We ran binary-encounter-Bethe (BEB) theory on G0W0 levels//ωB97X-D3(BJ) on gaseous TaH2F3 (name: trifluorodihydridotantalum) (remark: not checked against measurements) and found that its total cross section for ionization by electron impact at 100 eV is 8.36 Å², its total cross section for ionization by electron impact at 200 eV is 7.39 Å², its total cross section for ionization by electron impact at 500 eV is 4.76 Å² and its total cross section for ionization by electron impact at 1000 eV is 3.00 Å².